Relaxed structures from a DFT study of these cases:
- an O vacancy with added 2 H near the interface of SiO2 on 4H-SiC(11-20)
- an O vacancy near the interface of SiO2 on 4H-SiC(11-20)

They can include metastable forms and reference structures, such as a clean host or a free molecule. Learned potentials proposed many of the starting structures, and made any amorphous part.

A periodic cell (C80H6O56Si106, charge +2), relaxed in HSE06:
248
Lattice="10.6618 0 0 0 10.0772 0 0.455 0.5969 26.1351" pbc="T T T"
C 8.105 2.109 0.54
Si 2.799 0.153 0.638
C 2.833 2.074 0.593
C 6.414 9.517 0.613
Si 8.117 0.205 0.723
Si 4.574 5.186 0.738
C 4.554 7.074 0.671
C 10.052 7.214 0.748
Si 6.346 7.617 0.672
Si 1.03 2.632 0.782
Si 6.332 2.72 0.783
C 0.938 4.526 0.795
C 6.337 4.589 0.838
Si 9.925 5.345 0.801
C 1.08 9.508 0.76
Si 1.177 7.664 0.899
Si 9.025 2.721 2.145
Si 5.45 0.141 2.166
Si 0.128 0.164 2.231
Si 3.703 2.661 2.194
C 7.274 7.102 2.232
Si 9.05 7.764 2.239
C 3.676 9.61 2.209
C 9.016 9.651 2.239
C 0.124 2.048 2.274
C 5.465 2.028 2.271
C 3.688 4.544 2.256
C 9.03 4.612 2.283
Si 1.916 5.155 2.299
Si 7.254 5.218 2.321
Si 3.721 7.707 2.259
C 1.987 7.025 2.384
C 8.139 2.079 3.731
C 6.36 9.607 3.733
Si 2.804 0.159 3.756
Si 8.13 0.186 3.763
C 2.798 2.05 3.754
Si 1.018 2.671 3.801
Si 6.356 2.672 3.788
C 1.02 4.552 3.831
C 6.353 4.562 3.826
Si 4.583 5.19 3.789
Si 9.916 5.204 3.812
C 4.617 7.09 3.786
C 9.92 7.105 3.792
Si 1.039 7.711 3.828
Si 6.383 7.723 3.769
C 1.031 9.6 3.774
Si 0.138 0.158 5.309
Si 5.469 0.156 5.285
C 0.134 2.047 5.339
C 5.469 2.048 5.326
Si 3.691 2.672 5.299
Si 9.024 2.682 5.293
C 3.692 4.562 5.33
C 9.023 4.569 5.341
Si 1.919 5.193 5.34
Si 7.249 5.197 5.337
C 7.259 7.093 5.319
Si 3.704 7.714 5.309
Si 9.029 7.724 5.316
C 3.694 9.602 5.305
C 9.019 9.614 5.308
C 1.928 7.088 5.357
Si 2.804 0.156 6.84
Si 8.134 0.161 6.838
C 8.134 2.053 6.847
Si 6.365 7.715 6.84
C 6.358 9.603 6.84
C 2.803 2.05 6.855
Si 1.026 2.674 6.865
Si 6.357 2.673 6.852
C 1.028 4.562 6.881
C 6.358 4.562 6.875
Si 4.585 5.193 6.853
Si 9.917 5.197 6.858
C 4.592 7.088 6.851
C 9.921 7.093 6.86
Si 1.034 7.716 6.866
C 1.028 9.604 6.859
C 5.469 2.047 8.402
C 10.8 2.052 8.421
Si 3.691 2.669 8.388
Si 9.025 2.675 8.38
C 3.695 4.558 8.402
C 9.027 4.563 8.398
Si 1.921 5.194 8.397
Si 7.254 5.194 8.388
C 1.927 7.089 8.406
C 7.258 7.088 8.387
Si 3.7 7.713 8.368
Si 9.032 7.716 8.379
C 3.693 9.601 8.394
C 9.023 9.604 8.387
Si 5.469 10.231 8.372
Si 10.8 10.236 8.386
C 2.799 2.045 9.946
C 8.137 2.048 9.935
Si 6.358 2.666 9.926
C 1.034 4.563 9.948
C 6.362 4.556 9.939
Si 4.588 5.187 9.917
Si 9.923 5.193 9.91
C 4.598 7.083 9.906
C 9.93 7.087 9.925
Si 1.036 7.718 9.92
Si 6.373 7.711 9.903
C 1.023 9.607 9.939
C 6.358 9.598 9.925
Si 2.798 10.232 9.922
Si 8.136 10.231 9.91
Si 1.027 2.675 9.953
Si 7.266 5.183 11.44
C 7.29 7.077 11.449
Si 3.701 7.713 11.401
Si 9.059 7.72 11.443
Si 5.456 10.23 11.444
C 5.459 2.043 11.476
C 10.81 2.067 11.539
Si 3.685 2.656 11.474
Si 9.029 2.667 11.459
C 3.694 4.542 11.47
C 9.037 4.556 11.458
Si 1.928 5.197 11.462
C 1.934 7.093 11.467
C 3.685 9.6 11.485
C 9.023 9.604 11.458
Si 10.8 10.248 11.466
Si 9.949 5.213 12.946
C 4.663 7.022 12.883
Si 6.395 7.717 12.932
C 8.098 2.019 12.997
Si 6.341 2.628 13.012
C 6.362 4.531 13.022
C 1.07 4.602 13.041
Si 4.596 5.159 12.962
C 9.954 7.095 13.005
Si 1.065 7.751 12.989
C 1.014 9.623 13.017
C 6.329 9.587 12.989
Si 2.786 10.239 13.026
Si 8.106 10.199 12.977
C 2.824 2.06 13.063
Si 1.056 2.7 13.094
Si 3.794 7.664 14.298
Si 8.986 2.694 14.438
Si 7.329 5.248 14.406
C 9.038 4.582 14.482
Si 1.92 5.337 14.547
C 7.252 7.094 14.522
C 2.05 7.204 14.534
Si 9.037 7.677 14.522
C 3.739 9.472 14.529
C 8.991 9.528 14.48
Si 5.462 10.18 14.539
Si 10.706 10.204 14.51
C 5.468 1.979 14.565
C 10.724 2.025 14.604
Si 3.709 2.66 14.607
C 3.7 4.605 14.602
H 8.509 9.914 15.386
H 6.026 2.3 15.451
H 3.01 2.225 15.834
O 0.949 5.049 15.816
O 4.786 6.978 15.754
O 6.133 9.376 15.839
O 6.326 4.804 15.875
Si 10.011 5.304 15.917
O 9.687 6.906 15.858
O 3.132 9.384 15.856
O 0.606 9.486 15.862
O 8.445 2.349 15.977
O 0.338 2.43 15.986
Si 4.639 5.279 15.997
Si 6.381 7.792 15.992
Si 1.786 8.396 15.99
H 6.77 4.59 16.715
Si 9.704 2.791 16.952
O 9.557 4.42 17.205
O 6.925 7.389 17.447
O 1.643 7.58 17.358
O 4.284 4.897 17.475
O 9.738 2.069 18.345
Si 7.13 8.104 18.948
Si 4.487 4.382 19.027
Si 1.678 7.822 18.968
O 8.556 8.862 18.956
O 5.805 9.01 19.076
O 3.856 2.936 19.195
O 3.232 8.163 19.209
O 6.08 4.325 19.264
O 0.547 8.921 19.316
O 3.836 0.471 19.588
Si 9.318 2.13 19.911
O 1.39 6.501 19.856
Si 4.384 9.079 19.855
O 7.768 2.523 20.028
O 3.762 5.424 19.975
Si 9.771 9.209 20.009
Si 3.293 1.815 20.22
O 7.15 7.08 20.163
O 1.694 1.983 20.258
O 9.607 0.662 20.451
Si 6.86 3.722 20.585
O 10.166 3.2 20.752
Si 2.435 5.75 20.853
Si 0.992 2.978 21.331
O 7.699 4.89 21.284
O 1.747 4.407 21.385
O 9.677 8.409 21.389
O 4.574 8.669 21.396
Si 7.141 6.361 21.621
O 5.797 3.243 21.663
O 3.72 1.867 21.767
O 2.974 6.671 22.065
O 5.62 6.383 22.171
Si 4.385 7.408 22.406
Si 5.006 2.249 22.655
O 8.092 7.006 22.741
O 1.024 2.311 22.803
Si 8.965 8.363 22.841
O 5.901 0.968 22.988
O 7.961 9.583 23.142
Si 7.181 0.677 23.942
O 4.41 7.935 23.917
O 8.08 2.026 23.951
O 4.553 2.964 24.011
O 10.123 8.291 23.969
O 10.045 3.76 24.067
Si 0.862 3.131 24.191
O 2.227 4.016 24.361
O 7.598 4.555 24.459
Si 8.65 3.299 24.775
Si 3.647 3.673 25.134
Si 3.962 8.356 25.402
Si 10.303 8.975 25.419
O 6.477 10.472 25.397
Si 7.773 5.781 25.534
O 7.453 7.4 25.486
O 3.875 9.99 25.505
O 9.148 10.104 25.54
O 4.317 5.097 25.555
O 0.967 9.948 25.554
O 0.768 2.447 25.655
O 9.381 5.629 25.706
O 2.479 7.741 25.718
H 6.011 2.882 25.754
H 1.919 5.523 26.06
